First-principles data

With HSE06, we obtain for AuAgSrBaO₄ (P1̄, #2) an electron effective mass m* of 0.47 m₀.
With r²SCAN, we obtain for Cd4HgSe5 (R3m) an electron effective mass m* of 0.06 m₀.
Calculations on SrBa₂As₂ (P3̄m1, #164) with HSE06 yield an electron effective mass m* of 0.41 m₀.
With r2SCAN+rVV10, we obtain for Ge2Sb2S2Te3 (R3m) an electron effective mass m* of 0.25 m₀.
Calculations on HgPb₃S₃Te (Pmm2, #25) with HSE06 yield an electron effective mass m* of 0.30 m₀.
With r²SCAN, we obtain for PdCaO₃ (Cmcm, #63) an electron effective mass m* of 1.05 m₀.
With TASK, we obtain for AlCdPSe (R3m, #160) an electron effective mass m* of 0.20 m₀.
With LDA, we obtain for IrCsS₂ (R3̄m, #166) an electron effective mass m* of 0.36 m₀.
With r²SCAN, we obtain for PInO3 (Cmc21) an electron effective mass m* of 0.49 m₀.
Calculations on Al2SiTe (I-42d) with LDA (remark: doubtful) yield an electron effective mass m* of 0.33 m₀.
Calculations on Hg₄Pb₂Se₃S₃ (P1, #1) with PBEsol (remark: doubtful: it relaxed to a cell whose proportions differ from the given one's by over 8%) yield an electron effective mass m* of 0.41 m₀.
Calculations on Al₂Ga₂P₃Sb (Cmm2, #35) with r2SCAN+SOC yield an electron effective mass m* of 0.22 m₀.
With HISS+SOC, we obtain for Cd2Si2PAs3 (C2) an electron effective mass m* of 0.31 m₀.
Calculations on GaIrTiSr (F4̄3m, #216) with r²SCAN yield an electron effective mass m* of 0.94 m₀.
With r2SCAN+rVV10, we obtain for HgZn4S2Se3 (R3m) an electron effective mass m* of 0.13 m₀.
Calculations on SnHfSSe₃ (P3m1, #156) with TASK yield an electron effective mass m* of 0.45 m₀.
Calculations on gallium antimonate (C2/m, #12) with SCAN+rVV10 yield an electron effective mass m* of 0.25 m₀.
With r2SCAN+D4, we obtain for NaLuSSe (R3̄m, #166) an electron effective mass m* of 0.78 m₀.
With SG4, we obtain for Li₂RbCsSe₂ (P4mm, #99) an electron effective mass m* of 0.26 m₀.
With r2SCAN+D3(BJ)-ATM, we obtain for NaAgCdGeSe4 (I-4) an electron effective mass m* of 0.16 m₀.
With HSE03, we obtain for AlIn₄SbP₄ (Imm2, #44) an electron effective mass m* of 0.09 m₀.
With r2SCAN+SOC, we obtain for SnInF₅ (Immm, #71) an electron effective mass m* of 0.56 m₀.
With PBEsol, we obtain for SnZr₂HfC₄ (P3m1, #156) an electron effective mass m* of 0.51 m₀.
Calculations on AgZn2AlS4 (I-42m) with PBEsol yield an electron effective mass m* of 0.19 m₀.
Calculations on VCsCl₆ (R3̄, #148) with LDA (remark: doubtful) yield an electron effective mass m* of 1.56 m₀.
Calculations on CsRbPb2I6 (Pmn21) with r²SCAN yield an electron effective mass m* of 0.55 m₀.
Calculations on BeCd4Se5 (R3m) with r²SCAN yield an electron effective mass m* of 0.12 m₀.
Calculations on CaZn3Te4 (P-4m2) with MS-B86bl yield an electron effective mass m* of 0.14 m₀.
Calculations on Ga₄P₂AsSb (I4̄2m, #121) with r2SCAN+rVV10 yield an electron effective mass m* of 0.11 m₀.
Calculations on SnGe₅N₈ (Pm, #6) with PBEsol yield an electron effective mass m* of 0.22 m₀.
Calculations on Bi₂Ba₅OTe (P4/mmm, #123) with AK13 yield an electron effective mass m* of 0.38 m₀.
Calculations on AlInSc₂N₄ (C2/m, #12) with PBEsol (remark: doubtful) yield an electron effective mass m* of 0.62 m₀.